- CdNa2SiSeS3 (Cmc21, #36): SOGGA11-X (remark: doubtful: it includes the strain energy of another functional's geometry) energy relative to the Cm order -2.398 meV/atom
- Sn3Ge3SeS3Te2 (P1, #1), P1-ordered, unlike-pair fraction 50%: TM (remark: doubtful: it includes the strain energy of another functional's geometry) energy relative to the Cm order -2.827 meV/atom
- Li3NaO4 (P1, #1), P1 atomic arrangement: r²SCAN (remark: doubtful: the cells may differ in a second way, such as a distortion that only some of them made, so their differences needn't come from the stated change) energy relative to the Cm order -31.54 meV/atom
- ZrTeSe (P1, #1), P1-ordered, unlike-pair fraction 54%: vdW-DF3-opt1 (remark: doubtful: it includes the strain energy of another functional's geometry) energy relative to the Cm order 23.37 meV/atom
- Ni2Pd2Au3In2 (P-1), P-1 order with 57% unlike pairs: HSEsol+SOC (remark: doubtful: it includes the strain energy of another functional's geometry) energy relative to the Cm order -8.132 meV/atom
- Ag2CdSnSe3Te (Amm2): B1WC (remark: doubtful: it includes the strain energy of another functional's geometry) energy relative to the Cm order 36.93 meV/atom
- BaAg2SiS3Se (P21): WC (remark: doubtful: it includes the strain energy of another functional's geometry) energy relative to the Cm order -0.173 meV/atom
- Al5Ir2NiCo2 (P-1, #2), P-1 atomic arrangement: r²SCAN (remark: doubtful: the cells may be in different spin or electronic states, so their differences needn't come from the stated change) energy relative to the Cm order 20.15 meV/atom
- HgLi2GeS3Se (P1, #1), P1-ordered, unlike-pair fraction 50%: r²SCAN energy relative to the Cm order 8.546 meV/atom
- Rh8W3Mo (Cm, #8), Imm2 atomic arrangement: MACE-MPA-0 (machine-learned potential) energy relative to the Cm order -0.154 meV/atom
- In2AsP (Pmc21, #26): r²SCAN energy relative to the Cm order -2.228 meV/atom
- AlAgSeSO8 (C2/m, #12), C2/m-ordered, unlike-pair fraction 0%: BEEF-vdW (remark: doubtful: it includes the strain energy of another functional's geometry) energy relative to the Cm order 2.195 meV/atom
- Ga2Al2N2PAs (Amm2, #38), Amm2-ordered, unlike-pair fraction 67%: WC (remark: doubtful: it includes the strain energy of another functional's geometry) energy relative to the Cm order -2.431 meV/atom
- SnHgAg2S3Se (P1, #1): SevenNet-0 (machine-learned potential) energy relative to the Cm order 0.080 meV/atom
- GaCdCuS3 (Cc, #9), P1-ordered, unlike-pair fraction 71%: r2SCAN+D3(BJ) energy relative to the Cm order 1.679 meV/atom
- GaAgSeSO8 (C2/m, #12), C2/m-ordered, unlike-pair fraction 100%: B1WC (remark: doubtful: it includes the strain energy of another functional's geometry) energy relative to the Cm order -2.384 meV/atom
- ZrHfS2Se2 (P3m1, #156): PET-OMAD-S (machine-learned potential) (remark: doubtful: it includes the strain energy of another functional's geometry) energy relative to the Cm order -0.144 meV/atom
- AuAg3Sb4Te4 (P-1, #2), P-1-ordered, unlike-pair fraction 50%: optB88-vdW (remark: doubtful: it includes the strain energy of another functional's geometry) energy relative to the Cm order -2.018 meV/atom
- In3AlSe4 (Cm, #8), P1-ordered, unlike-pair fraction 0%: r2SCAN-L (remark: doubtful: it includes the strain energy of another functional's geometry) energy relative to the Cm order 6.866 meV/atom
- SnRh4Y2Mg2Si3 (C2/m, #12): HISS (remark: doubtful: it includes the strain energy of another functional's geometry) energy relative to the Cm order 9.543 meV/atom
- CaZn3O4 (Cm), P1 order with 46% unlike pairs: HSE (remark: doubtful: it includes the strain energy of another functional's geometry) energy relative to the Cm order -21.90 meV/atom
- NaZnCdInS4 (P1), P1 order with 60% unlike pairs: r²SCAN energy relative to the Cm order 12.17 meV/atom
- CdAg2SiS3Te (P1, #1): GGA-PBEsol energy relative to the Cm order -3.266 meV/atom
- In2Cu2MgS5 (Cm, #8): GGA-PBEsol energy relative to the Cm order 50.46 meV/atom
- InCdLiTe2Se (P1, #1), P1-ordered, unlike-pair fraction 50%: PET-OMAD-S (machine-learned potential) energy relative to the Cm order 25.23 meV/atom
- RhPd3La4 (Cm, #8), Cc atomic arrangement: HSE (remark: doubtful: it includes the strain energy of another functional's geometry) energy relative to the Cm order -3.114 meV/atom
- Al2SSeTe (P1, #1), P1-ordered, unlike-pair fraction 52%: r2SCAN50 (remark: doubtful: it includes the strain energy of another functional's geometry) energy relative to the Cm order -12.48 meV/atom
- In2AuAg3MgCa (R-3m, #166): GGA-PBEsol (remark: doubtful: the cells may differ in a second way, such as a distortion that only some of them made, so their differences needn't come from the stated change) energy relative to the Cm order -1.781 meV/atom
- Ga4SeS3 (C2/m), C2/m order with 44% unlike pairs: HSE06+D3 energy relative to the Cm order -1.465 meV/atom
- WTa3B4 (Cm, #8), Imm2 atomic arrangement: SOGGA (remark: doubtful: it includes the strain energy of another functional's geometry) energy relative to the Cm order 1.833 meV/atom
- Bi6Se4S2Te3 (P-1, #2): r²SCAN (remark: doubtful: it includes the strain energy of another functional's geometry) energy relative to the Cm order -0.002 meV/atom
- Y4N2STeSe (P-1), P-1 order with 80% unlike pairs: GGA-PBEsol energy relative to the Cm order 1.679 meV/atom